r²SCAN gives migration of the I interstitial in wolfram (W) in Pm-3n, No. 223 (remark: not checked against measurements; the small cell strains the interstitial, raising its energy; the small cell strains the saddle, raising its energy) a classical energy barrier to three-dimensional migration (no ZPE) of 0.76 eV and an Em (3D diffusion, with ZPE) of 0.75 eV.